DFT results

## tetragonal CdGeAs2(110) deposited on tetragonal CuInSe2(110)
r²SCAN+rVV10 with HSE06 band edges results
remark: not checked against measurements
valence band discontinuity ΔEv (positive if higher in CdGeAs2): 0.36 eV
conduction band discontinuity ΔEc (positive if higher in CdGeAs2): 0.07 eV

## rhombohedral Ga2O3(10-11) deposited on monoclinic ZnSiO3(110)
r²SCAN+rVV10 with HSE06 band edges results
valence band discontinuity ΔEv (positive if higher in Ga2O3): 0.10 eV
conduction band discontinuity ΔEc (positive if higher in Ga2O3): -0.82 eV

## c-BN(110) deposited on zinc-blende AlSb(110)
r²SCAN+rVV10 with HSE06 band edges results
valence band discontinuity ΔEv (positive if higher in BN): -2.53 eV
conduction band discontinuity ΔEc (positive if higher in BN): 1.71 eV

## tetragonal AgGaS2(103) deposited on tetragonal CuGaSe2(103), fit 2
r²SCAN+rVV10 with dielectric-dependent hybrid r²SCAN band edges results
remark: not checked against measurements
valence band discontinuity ΔEv (positive if higher in AgGaS2): -1.04 eV
conduction band discontinuity ΔEc (positive if higher in AgGaS2): 0.30 eV